DFT results

Compound  Space group  Functional  θD from the mean sound velocity [K]
HgZn2S3  No. 160  DFT-PBEsol  257.4